Calculated properties

Formula, Space group, Case, Theory, Remark, Result
Heusler InPd2Sc, "Fm-3m, #225", r2SCAN structure, r2SCAN + spin-orbit coupling + Boltzmann transport with a constant mean free path, not checked against measurements; the lattice has imaginary phonons at 295 K in one or more functionals, "transverse orbital magnetoresistance ratio averaged over three axes for field times mean free path of 100 T nm 0.88 %; transverse orbital magnetoresistance ratio averaged over three axes for field times mean free path of 1000 T nm 28 %; longitudinal orbital magnetoresistance Δρ/ρ at Bℓ = 100 T nm, averaged over three axes 0.31 %; longitudinal orbital magnetoresistance Δρ/ρ at Bℓ = 1000 T nm, averaged over three axes 8.7 %"
the reaction Sc(CH3NC(CH3)NCH2)* → Sc* + CH3NC(CH3)NCH2* on Al/Sc-terminated Al3Sc(111), -, -, harmonic transition-state theory on RPBE//rev-vdW-DF2, no saddle was found on the path, "log10 of the forward rate constant in s⁻¹ at 200 °C -1.4; log10 of the forward rate constant in s⁻¹ at 300 °C 1.1; log10 of the forward rate constant in s⁻¹ at 400 °C 2.8; 300 °C reverse rate constant per site at unit coverages, log10(k/s⁻¹) 10.5"
t-phase Hf0.5Zr0.5O2 (P42/nmc) with 3.12% Zn (cation-site basis) and 1.56% compensating O vacancies (O-site basis), -, "clamped to the polar phase's (001) plane at -2% biaxial strain, in its own lowest orientation, one quasi-random Zr16Hf15ZnO63 cell", PBEsol, not checked against measurements, shortest cell edge in the pseudocubic setting 4.932 angstrom; intermediate edge length of the pseudocubic cell 5.131 angstrom; long-axis lattice parameter of the pseudocubic cell 5.192 angstrom
H-covered Ge(111), -, "reaction SiH4(g) + H* → SiH3* + H2(g) (exchange with a surface group; the molecule's Si atom gives one of its own H atoms to the leaving group, and takes the surface's) at a surface Ge atom, 1.25 nm² cell", RPBE//r2SCAN+rVV10, not checked against measurements, "ΔE_ads before reaction (negative if bound) 0.12 eV; reaction energy ΔE, separated reactants → separated products -0.08 eV; energy of reaction from isolated reactants to adsorbed products, before any product desorbs -0.07 eV; energy needed to release the adsorbed product into the gas phase -0.01 eV"
CH2CN(ads) on RuAl(100) with Al termination, -, -, optB88-vdW//rev-vdW-DF2, the same calculation in rev-vdW-DF2 missed its lab check, E_f [CH4(g)/NH3(g)/H2(g) reference] 1.99 eV
Ir, Fm-3m, S on Ir's site at the coherent twin boundary on (111), r2SCAN, not checked against measurements; a lower structure may be missing, segregation energy at the site closest to the fault plane (negative = bound) -0.204 eV
amorphous form of InGaZnO4, -, "Ga atom (bonded to 4 O; 2.91 Å from the defect) at interstitial H (charge -1; as H on metal; nearest metals Zn at 1.7 Å, In at 1.8 Å, Zn at 2.8 Å, In at 2.8 Å and Ga at 2.9 Å)", HSE06 on r2SCAN geometries, such values missed their lab check; a learned potential made the glass; usually not the lowest form at this charge, nuclear quadrupole coupling constant C_Q of ⁷¹Ga 13.0 MHz
gaseous AsF3, -, name: arsenic trifluoride, PBE0-D3(BJ)//ωB97X-D3(BJ), -, vertical ionisation energy (VIE) 12.68 eV
"amorphous multicomponent oxide with In, Ga and Zn cations in a mole ratio of 3:2:1", -, "In atom (bonded to 6 O; 2.71 Å from the defect) at an O vacancy holding two H (charge +2; as one H on metal and a hydroxyl; the missing O was bonded to 2 In and 1 Zn; nearest metals In at 1.9 Å, Zn at 2.3 Å, In at 2.6 Å, Ga at 2.9 Å and Ga at 3.3 Å)", r2SCAN, "such values missed their lab check, which had only other elements; a learned potential made the glass", C_Q(¹¹⁵In) -298 MHz; EFG asymmetry parameter η 0.50
"aqueous GeH2(OH)-SnH3 + HF reaction (Ge–Sn cleavage, GeSn cluster model)", -, "3 further explicit waters, etchant at 1 mol/L, associative path", r2SCAN-D4/SMD//B3LYP-D4, this method missed its lab check, Gibbs energy ΔG of the post-reactive complex relative to the reactants at infinite separation (25 °C) 16.9 kJ mol⁻¹
the gas-phase ion-pair formation e⁻ + HfCl3(OSiMe3) → HfCl3⁻ + OSiMe3⁺ (rearranged) + e⁻, -, -, PBE0-D3(BJ)//ωB97X-D3(BJ), not checked against measurements, thermochemical threshold at 0 K 10.88 eV
bare Ru(0001) surface relative to the β-Si3N4(0001) surface with OH and NH densities of 6.0 and 6.0 nm⁻², -, "initial uptake of tricarbonyl(trimethylenemethane)ruthenium after the inhibitor acetylacetone (enol) (100 Pa; a full layer wherever it stays), precursor at 10 Pa", transition-state theory on optB88-vdW//r2SCAN+rVV10 (no better than guessing on published processes), "r2SCAN+rVV10 missed its lab check on sticking probabilities; first steps on ideal surfaces, not a film's selectivity; the slab has a lower form; this approach missed its lab check on selectivity; uptake on Ru(0001) is rough; uptake on hydroxylated Si3N4 may be too low", log10 of the uptake rate on Ru(0001) over that on hydroxylated Si3N4 at 150 °C 3.5
polar orthorhombic (Pca21) Hf0.5Zr0.5O2 with Ga on 6.25% of the cation sites and compensating vacancies on 1.56% of the O sites, -, "(001) film at -2% biaxial strain, one quasi-random Hf15Zr15Ga2O63 cell, lowest unconstrained path found for polarization reversal in 32 formula units", LDA, not checked against measurements; the path passes a structure below both polar states, polarisation switching barrier 31.8 meV per formula unit
gas-phase dissociation Hf(NMe2)3(OH)⁻ → Hf(NMe2)3⁻ + OH, -, -, ωB97M-V//ωB97X-D3(BJ), not checked against measurements; more diffuse functions might bind the anion more; the ion is at best metastable, dissociation energy at 0 K 5.04 eV
GaAs, -, Ta substitutional on Ga (Ta_Ga), HSE06, -, minimum Ta–As interatomic distance in charge state +2 2.47 angstrom; off-center displacement of Ta (charge state +2) 0.12 angstrom; minimum Ta–As interatomic distance in charge state +1 2.49 angstrom; off-center displacement of Ta (charge state +1) 0.09 angstrom; minimum Ta–As interatomic distance in charge state 0 2.49 angstrom; off-center displacement of Ta (charge state 0) 0.04 angstrom
α-quartz SiO2, "P3_221, #154", "Bi substitutional on Si (Bi_Si), with the pure elements as reservoirs", r2SCAN with HSE06 band edges, not converged with the cell's size; not checked against measurements, energy of defect formation with the Fermi level at the gap centre 7.65 eV; equilibrium charge state for a mid-gap Fermi level -1 e
"H impurity at an interstitial site in the Σ75 asymmetric GB of fcc Cu, θ = 52.2°, (3 -4 0)/(2 -11 10)", -, "site ranked 1 of 151 from the most stable by a learned potential, 1.04 solute atoms per nm²", PBEsol + Landauer transport, the same calculation in r2SCAN missed its lab check on pure metals' clean boundaries; may depend on the cell's size; may not be converged, segregation-induced change in GB specific resistance 0.009 fΩ m²; areal resistance 0.204 fΩ m²; mean reflection coefficient for electrons 19.2 %; G/A (Landauer) 0.9440 ×10¹⁵ S/m²
the reaction SiCH3* → CH3* + Si* on Si-terminated MnP-type RhSi(011) (axes b < a < c), -, -, rev-vdW-DF2, not checked against measurements, ΔE_rxn (species adsorbed separately) -0.21 eV
"single Pb adatom on suspended graphene containing a H-passivated divacancy, one H on each of its 4 edge atoms", -, -, RPBE on r2SCAN+rVV10 geometries, the same calculation in r2SCAN+rVV10 missed its lab check, "Eb at the lowest-energy site, relative to the free atom (positive = bound) 0.24 eV; energy at the penetration transition state, referenced to the free atom 3.30 eV; energy of the lowest-energy site referenced to the adatom on the pristine sheet -0.27 eV; transition-state energy of through-layer migration, adatom on the pristine layer as reference 3.27 eV"
TiN(001)/amorphous HfO2/TiN(001) with an excess of 5.2 O atoms nm⁻², -, Ti atom (bonded to 1 F at 1.92 Å and 5 N at 2.08 to 2.17 Å; bonded to the added F; in the electrode's outer plane) at F on O's site (1.9 Å into the amorphous HfO2 from the electrode's outer plane) in a stack, r2SCAN, "one small model of the interface; the stack has a lower, rebuilt form", q_Bader(Ti) in the ground state 2.06 e
zircon-type ZrSiO4, -, "Zr vacancy (V_Zr), charge -3, spin 1/2, about Cs symmetry, nucleus: Zr with 8 O at 1.97 to 2.38 Å, 2.37 Å from the atom with the most spin", PBEsol on HSE06 geometries, this charge is never the stable one; the state is in doubt; the isotropic part lacks core polarization, ⁹¹Zr anisotropic hyperfine coupling constant b (A∥ = a + 2b) 0.33 MHz
bare Si(001)-2×1 surface with one Sb atom buried just below the reaction site, -, "reaction GeH4(g) → GeH3* + H* (dissociative adsorption) at the two atoms of one dimer (bare Si and bare Si), 2.36 nm² cell", r2SCAN+rVV10, not checked against measurements, ΔE_ads before reaction (negative if bound) -0.47 eV; reaction energy relative to the separated reactants -2.24 eV
monoclinic ZrO2, -, "H interstitial defect (H_i), charge +1", r2SCAN, -, Bader atomic charge at a single O site (distance to defect centre: 1.0 Å) -1.34 e; Bader atomic charge at a single O site (distance to defect centre: 1.9 Å) -1.32 e; Bader atomic charge at a single O site (distance to defect centre: 2.3 Å) -1.36 e; Bader atomic charge at a single Zr site (distance to defect centre: 2.4 Å) 2.65 e; Bader atomic charge at a single O site (distance to defect centre: 2.5 Å) -1.36 e; Bader atomic charge at a single Zr site (distance to defect centre: 2.6 Å) 2.66 e
ferroelectric orthorhombic HfO2, -, "H–H complex (H_i–H_i), charge +1, spin 1/2, about C1 symmetry, nucleus: Hf with 7 O at 2.03 to 2.27 Å, 4.65 Å from the atom with the most spin", HSE06, "hardly checked against measurements for such a metal; this charge is never the stable one; the electron may be partly the host's own; the orbital term is left out, and may be large; the isotropic part lacks core polarization", ¹⁷⁷Hf isotropic hyperfine parameter a_iso 22.8 MHz; ¹⁷⁷Hf dipolar HFC A_dip (A∥ = A_iso + 2A_dip) 0.73 MHz